Crystal & Space group & System & Functional & Remark & Result \\
\hline
La$_2$MgSiSe$_6$ & R-3, No. 148 & - & sX-LDA & - & theoretical direct band gap 0.860 eV \\
Cd$_2$Pb$_2$S$_3$Te & Amm2, No. 38 & - & HSE & - & theoretical direct band gap 1.698 eV \\
XeF2 & I4/mmm & at 8 GPa & HSE06+D3 & - & theoretical direct band gap 3.736 eV \\
HfAsO$_4$F & C2/m, No. 12 & - & HSE & - & theoretical direct band gap 6.766 eV \\
CTe2 & R-3c & at 1 GPa & optB86b-vdW & - & theoretical direct band gap 1.051 eV \\
ordered Si$_{0.5}$Sn$_{0.5}$ & P-3m1, No. 164 & +1% [11-20] uniaxial strain & r²SCAN & doubtful & theoretical direct band gap 0.373 eV \\
ordered GeSe$_{0.5}$Te$_{0.5}$ & - & nanosheet, uniaxial strain of -1.5% parallel to the shortest primitive vector & HSE12s & - & theoretical direct band gap 0.960 eV; m$_h$* (harmonic average over directions) 0.100 mₑ \\
Li$_{10}$SiP$_2$Se$_{12}$ & P4$_2$mc, No. 105 & -1% [100] uniaxial strain & HSE & - & theoretical direct band gap 2.550 eV; E$_{strain}$ 0.189 meV/atom; σ (uniaxial, tension positive) -0.268 GPa \\
ScCuSeTe & R3m, No. 160 & - & r²SCAN & - & theoretical direct band gap 1.073 eV \\
Ti$_3$Sr$_2$BaO$_9$ & P-3m1, No. 164 & +1.6% [11-20] uniaxial strain & HSE & - & theoretical direct band gap 3.434 eV \\
SnCdAg$_2$S$_4$ & Ama2, No. 40 & lattice parameters set to Ag$_2$ZnSnS$_4$ values & GW (G₀W₀@HSE06) & - & theoretical direct band gap 1.229 eV \\
V$_2$LiNaS$_4$ & P-3m1, No. 164 & lattice parameters set to NaLiTa$_2$S$_4$ values & HSE & - & theoretical direct band gap 0.676 eV; m$_h$* (harmonic average over directions) 1.070 mₑ; Voigt–Reuss–Hill shear modulus 45.41 GPa; Hill-averaged Young's modulus 107.5 GPa; stiffness matrix element C11 140.9 GPa; stiffness matrix element C12 32.45 GPa \\